Simulation summary

Task: estimate the r2SCAN+D3(BJ) result for SnGeS3Se in P3m1, No. 156 (2 + 2 superlattice).
Answer: calculated VBM–CBM gap 0.00 eV

Task: estimate the PBE result for WReSe4 in P-6m2, No. 187.
Answer: DOS within ~0.4 eV of E_F 0.486 states/eV per atom

Task: estimate the r2SCAN result for Sr2Ca2As2O in Cmm2, No. 35 (2 + 2 superlattice).
Answer: density ρ 3.966 g cm⁻³, mean distance to the closest neighbouring atom 2.651 angstrom, unit cell dimension a 6.638 angstrom, unit cell dimension b 15.91 angstrom, lattice constant c 6.682 angstrom and mean nearest-neighbour (NN) distance of strontium for a coordination number of 2 2.671 angstrom

Q: What does PBEsol give for Ti2CoRuPt2Cu2 in Pmmm (2 + 2 superlattice)?
A: The density ρ is 12.25 g cm⁻³, the mean distance to the closest neighbouring atom is 2.579 angstrom, the unit cell dimension a is 3.538 angstrom, the unit cell dimension b is 3.751 angstrom, the lattice constant c is 15.79 angstrom and the mean nearest-neighbour (NN) distance of cobalt for a coordination number of 12 is 2.622 angstrom.

Q: What does r2SCAN give for CsLaZr2O6 in Amm2, No. 38 (remark: doubtful)?
A: The CBM effective mass is 0.69 m₀.

Q: What does PBEsol+D3(BJ)+SOC give for MgCdHg2Te4 in Pm, No. 6 (1 + 1 superlattice) (remark: doubtful: it includes the strain energy of another functional's geometry)?
A: The E_f is -0.26 eV per atom.

Q: What does PBE give for NaCl (common salt)?
A: The hole effective mass (harmonic mean over directions) is 1.276 m₀.

Q: What does HSE06 give for an ultrathin sheet of InTe (indium(II) telluride) (two layers, turned 180°, Te over In)?
A: The calculated min. direct gap is 1.731 eV.

Task: estimate the PBE+D3(BJ) result for an ultrathin sheet of BiSbTe3 (two layers, parallel, Te over Te).
Answer: unit cell dimension a 4.283 angstrom, mean distance to the closest neighbouring atom 3.050 angstrom, thickness excluding van der Waals radii 18.74 angstrom and interlayer separation d (center to center) 11.23 angstrom

Task: estimate the r2SCAN+D3(BJ) result for Mo4S4Se3Te in Pm, No. 6.
Answer: V/N 19.7 Å³ per atom

Task: estimate the r2SCAN result for an ultrathin sheet of ZrAsBr (two layers, parallel, As over As).
Answer: calculated min. direct gap 1.228 eV

Q: What does vdW-DF-cx give for Hf4CN3 in C2/m, No. 12?
A: The E_f is -1.93 eV per atom.